DFT results

Formula & Symmetry & Theory & Result \\
\hline
monoclinic CaGa2GeO6 & C2/c, no. 15 & DFT (r2SCAN) & hole effective mass along a direction 23° from [101] 5.5 m_0; hole effective mass along a direction 2° from [10−1] 13 m_0; hole mass along the b-axis 34 m_0 \\
triclinic Ca4TiN4 (calcium titanium nitride) & P-1, no. 2 & DFT (r2SCAN) & hole effective mass at 23° from the normal to the bc plane 1.1 m_0; hole effective mass mh* at 21° from [010] 1.9 m_0; hole effective mass at 35° from the c* axis 7.5 m_0 \\
orthorhombic BaMg2S3 (barium magnesium sulfide) & Immm, no. 71 & DFT (r2SCAN) & hole mass along the b-axis 0.35 m_0; c-axis hole mass mh,c 0.82 m_0; a-axis hole effective mass 1.3 m_0 \\
Ba3MnHf2O9 & P-3m1 & r2SCAN+U & in-plane (ab) hole effective mass 2.2 m_0; c-axis hole mass mh,c 2.6 m_0 \\
NaTlNpBr6 & P-31c & r2SCAN+rVV10 & in-plane (ab) hole effective mass 2.2 m_0; c-axis hole mass mh,c 1.8 m_0 \\
monoclinic CsK3As2O5 & Cm, no. 8 & DFT (r2SCAN) & effective mass of holes at 14° to the a-axis 1.9 m_0; hole effective mass at 14° from the c* axis 4.1 m_0; hole mass along the b-axis 11 m_0 \\
monoclinic Ga2TeS2 & Cc, no. 9 & r2SCAN+rVV10 & hole effective mass at 15° from the c* axis 0.73 m_0; effective mass of holes at 15° to the a-axis 1.8 m_0; hole mass along the b-axis 2.4 m_0 \\
triclinic C14H13Cl2NO4 & P-1, no. 2 & r2SCAN+rVV10 & hole effective mass at 4° from the c* axis 7.5 m_0; hole effective mass mh* at 4° from [010] 40 m_0 \\
monoclinic TlIn5Br6 (thallium indium bromide) & C2/m, no. 12 & r2SCAN+rVV10 & mh at 13° to [001] 0.31 m_0; hole effective mass at 13° from the normal to the bc plane 0.32 m_0; hole mass along the b-axis 0.33 m_0 \\
trigonal LiAgTiF6 (lithium silver titanium fluoride) & P-31c, no. 163 & DFT (r2SCAN) & in-plane (ab) hole effective mass 11 m_0; c-axis hole mass mh,c 6.7 m_0 \\
CuInHfTe3 & Cmcm & r2SCAN+rVV10 & a-axis hole effective mass 0.14 m_0; c-axis hole mass mh,c 0.47 m_0; hole mass along the b-axis 1.2 m_0 \\
triclinic RbAgAuBr6 (rubidium silver gold bromide) & P1, no. 1 & r2SCAN+rVV10 & hole effective mass along a direction 16° from [10−1] 1.9 m_0; hole effective mass along a direction 7° from [110] 6.0 m_0; hole effective mass along a direction 7° from [1−11] 21 m_0 \\
K2SrPuF8 & I-4m2 & DFT (r2SCAN) & c-axis hole mass mh,c 19 m_0 \\
triclinic NaMo2O2(PO4)(P2O7) & P-1, no. 2 & r2SCAN+U & a-axis hole effective mass 4.0 m_0 \\
tetragonal Cs3NiCl7 (cesium nickel chloride) & P4/mbm, no. 127 & r2SCAN+U+rVV10 & in-plane (ab) hole effective mass 4.0 m_0; c-axis hole mass mh,c 3.5 m_0 \\
triclinic V6O5F19 & P1, no. 1 & r2SCAN+U+rVV10 & effective mass of holes in the [110] direction 6.5 m_0; effective mass of holes in the [1−10] direction 15 m_0 \\